{"formula": "CuLaOS", "sg": "P4/nmm, No. 129", "xc": "rev-vdW-DF2", "hole mass (harmonic mean over directions) [m_e]": 0.792}
{"formula": "KSbSeTe", "sg": "R3m, No. 160", "xc": "r²SCAN", "remark": "doubtful", "hole mass (harmonic mean over directions) [m_e]": 1.121}
{"formula": "ZrBaN₂", "sg": "P4/nmm, No. 129", "case": "+3% uniaxial strain along [001], other dimensions held", "xc": "r²SCAN", "hole mass (harmonic mean over directions) [m_e]": 0.551, "energy relative to the unstrained cell [meV/atom]": 5.964, "uniaxial stress, positive in tension [GPa]": 3.582}
{"formula": "BaCu2Se2", "sg": "Pnma", "case": "+2.4% biaxial strain in the (001) plane", "xc": "r²SCAN", "hole mass (harmonic mean over directions) [m_e]": 0.441, "energy relative to the unstrained cell [meV/atom]": 7.869, "mean in-plane stress, positive in tension [GPa]": 2.380}